Simulation summary

| Crystal | Space group | Case | Method | Remark | Result |
|---|---|---|---|---|---|
| monoclinic AgBaLaS3 (010) | P2_1/m, monoclinic | 4.2 Å thin film | HSE06 | - | calculated energy band gap 3.13 eV |
| monoclinic O5SbV | C2/c, monoclinic | neutral vacancy on the vanadium sublattice (v(V)), simulation box of 28 atoms | PBEsol | - | total spin magnetic moment of the cell 3 μ_B; largest atomic spin magnetic moment 0.701 μ_B |
| monoclinic Cu4GaTe5 | Cm, monoclinic | neutral Ga-on-Cu antisite (Ga(Cu)) (site 1 of 4), vs. pure elements, 30 atoms/cell | LDA | doubtful: it includes the strain energy of another functional's geometry | E_form -0.88 eV |
| hexagonal FeSbV (11-20) | P6_3/mmc, hexagonal | 6.5 Å thin film | r2SCAN | doubtful | total magnetic moment per atom 0.92 μB/atom |
| FeCoPI | Pmm2 | sheet, 2 layers | r2SCAN+rVV10 | - | energy of cleavage 0.62 J m-2 |
| rhombohedral Cu2Rh2Zn3 | R-3m, rhombohedral | - | HSE03 | - | c33 232.9 GPa; c44 33.54 GPa; Hill-averaged Poisson ratio 0.363 |
| hexagonal GdOs2 (10-10) | P6_3/mmc, hexagonal | 4.6 Å thin film | r2SCAN | - | surface energy σ 2.12 J m-2 |
| Nb3S4 | P63/m | Pt substituting for Nb, 1 in 12 | MACE-MPA-0 (machine-learned potential) | - | substitution energy E_sub 2.72 eV |